r²SCAN+D4 predicts that CuBr2 in P4/mmm (remark: doubtful: it includes the strain energy of another functional's geometry) has a formation energy of -0.3 eV/atom. When CuBr2 (C2/m) is measured, the formation enthalpy is -34 kcal/mol (298 K). PBEsol predicts that Co2ZnC in Fm-3m has a formation energy of 0.9 eV/atom. r2SCAN predicts that ordered Sn0.0625Ge0.1875Si0.75 in Cm (remark: doubtful: it includes the strain energy of another functional's geometry) has a formation energy of 0.0 eV/atom. SevenNet-l3i5 (machine-learned potential) gives ordered Cd3Sb1.5As0.5 in R-3m a formation energy of 0.0 eV/atom.